Calculated properties

[DFT-r2SCAN] cubic GaAs (gallium arsenide) (space group F-43m, no. 216), uniaxial strain ⊥ (110), zero transverse strain (remark: on a k-mesh that may miss the band edges): calculated bandgap under a tensile strain of 0% = 0.91 eV, calculated bandgap under a tensile strain of 1.2% = 0.78 eV, calculated bandgap under a tensile strain of 3% = 0.59 eV, calculated bandgap under a tensile strain of 6% = 0.32 eV, calculated bandgap under a tensile strain of 9% = 0.18 eV, calculated bandgap under a tensile strain of 12% = 0.16 eV
[rev-vdW-DF2//r2SCAN+rVV10] atomic F adsorbed on diamond(111), with one H on each top C atom, areal density of adsorbates: 1.14 nm⁻² (remark: not checked against measurements; the gap nearly closes, so it's sensitive to the cell and method; at best metastable, as a reacted form is lower in r2SCAN+rVV10): adsorption energy, defined as E(adsorbate/surface) − E(surface) − E(free adsorbate) = -1.92 eV, E_ads (vs. ½ F2) = -0.74 eV
[harmonic transition-state theory on rev-vdW-DF2] reaction Hf(N(CH3)2)3(NH2)* → Hf(N(CH3)2)3* + NH2* on Hf/N-terminated HfN(100) (remark: this method missed its lab check on barriers): decadic logarithm of the forward rate coefficient in s⁻¹ at 200 °C = 0.9, decadic logarithm of the forward rate coefficient in s⁻¹ at 300 °C = 3.2, decadic logarithm of the forward rate coefficient in s⁻¹ at 400 °C = 4.8
[HSE06 on r2SCAN geometries] low-density amorphous structure of InGaZnO4 at 5.24 grams per cubic centimetre, O atom (of a hydroxyl; neighbours In at 2.18 Å (which has 3 O), In at 2.38 Å (6 O), In at 2.42 Å (5 O); H at 0.969 Å; 0.97 Å from the defect) at interstitial H (charge -1; as a hydroxyl; nearest metals Ga at 2.6 Å, In at 2.7 Å, In at 2.7 Å, In at 2.9 Å and Zn at 3.0 Å) (remark: such values missed their lab check; a learned potential made the glass; metals trap two of the electrons, and in HSE06 such forms are almost never as stable as charge +1; includes a lasting rearrangement of the glass): ¹⁷O quadrupole coupling constant (C_Q) = -6.46 MHz, η (EFG) = 0.54
[r2SCAN with semicore states] Ga2O3 in the amorphous state, Ga atom (bonded to 5 O at 1.88 to 2.05 Å) (the lower in coupling of 2 such), no defects, quench #3 (remark: such values missed their lab check; a learned potential made the glass): ⁷¹Ga quadrupolar coupling constant C_Q = -14.6 MHz
[r2SCAN molecular dynamics] HCl/Si(100) at a coverage of 0.8 HCl per nm² (starting from the clean p(2×2) buckled-dimer surface), recoil ejection of SiCl from the surface, 9.184 eV center-of-mass recoil of SiCl along the outward normal, with its Si atom 1.94 Å below the highest atom and 3 Si-Si bonds to the substrate, cell area 1.18 nm², T = 0 K, one trajectory: max atomic displacement (slab atoms, at the time of SiCl escape) = 1.80 Å
[optB86b-vdW on r2SCAN geometries] cubic CoSi2 (cobalt silicide) (space group Fm-3m, no. 225), point defect Mn_{Co}, chemical potentials bounded by the elemental phases or spontaneous vacancy formation, competing compounds not considered (remark: not checked against measurements): solution energy of Mn under Co-rich conditions, relative to bulk Mn = 1.38 eV, solution energy of Mn under Si-rich conditions, relative to bulk Mn = 0.04 eV
[LC-ωPBE-D3(BJ)/SMD//B3LYP-D4] the aqueous cleavage of the Si-Si bond of Si(OH)3-SiH3 (a cluster model of silicon) by water, 2 further explicit waters, in pure water, associative path (remark: this method missed its lab check): G(reactant complex) − G(separated reactants) at 25 °C = 18.1 kJ/mol, Gibbs free energy at 25 °C of adduct intermediate Int1 referenced to the infinitely separated reactants = 96.7 kJ/mol, ΔG of the second intermediate vs. separated reactants (adduct, 25 °C) = 73.1 kJ/mol, Gibbs energy of the third transition state relative to the separated reactants (Si-Si breaks, 25 °C) = 111.1 kJ/mol, relative Gibbs energy of the post-reaction complex (25 °C, separated reactants as zero) = -89.0 kJ/mol
[PBEsol + Boltzmann transport with a constant mean free path] monoclinic Y2Al3Si2 (yttrium aluminum silicide) (space group C2/m, no. 12), crystal structure from r²SCAN, cell edges b, c, a in order of increasing length (remark: the same calculation in r2SCAN missed its lab check): n_H(295 K) from the magnitude of the mean Hall coefficient = 1.27 ×10²² cm⁻³, Hall mobility at 295 K normalized to a 1 nm mean free path = 2.50 cm² V⁻¹ s⁻¹
[r2SCAN+rVV10] freestanding Hf0.5Zr0.5O2 membrane with (101) faces and 6 cation layers, derived from the tetragonal P42/nmc polymorph, layered order with alternate Hf and Zr planes, 3.6 × 3.6 × 5.2 Å reference cell for indices, 1×2 in-plane repeat, no surface passivation (remark: not checked against measurements): surface energy σ (mean of both faces) = 1.49 J/m^2, excess energy over the monoclinic bulk crystal (space group P21/c) = 443.9 meV per cation, energy of the parent bulk crystal relative to the bulk monoclinic (P21/c) phase = 94.9 meV per cation, abs(E_vac(top face) − E_vac(bottom face)) = 0.04 eV
[HSE06 on HSE06+D3(BJ) geometries] 1L WSe2 covered by amorphous HfO2, O atom (bonded to 2 Hf at 1.93 to 1.96 Å with an angle of 111°; 1.8 Å into the amorphous HfO2 from the interface) in a stack (remark: one small model of the interface): IAO partial charge on O in the ground state = -0.72 e
[HSE06 + one-dimensional multiphonon theory] bixbyite In2O3 (space group Ia-3), vacancy of In, on the In site with 6 O neighbours at a mean 2.18 Å, net spin 1 μB at charge -2 and 0 μB at charge -3, in a metastable form at charge -2 (remark: one charge is never the lowest (negative U); the carrier changes its orbital on the way; the host also self-traps holes; from an extrapolated curve; other routes probably dominate; such values missed their lab check badly, and real capture can be far faster): direct NMP hole capture cross section, 300 K, charge state -3 = 6.1e-15 cm², direct NMP hole capture cross section, 150 K, charge state -3 = 3.7e-15 cm², direct NMP hole capture cross section, 450 K, charge state -3 = 1.1e-14 cm², C_p (300 K, direct multiphonon capture, defect charge q = -3 before capture) = 3.2e-08 cm³/s, E_a of the hole-capture cross-section σ_p(T) around 300 K (initial charge state q = -3) = 0.03 eV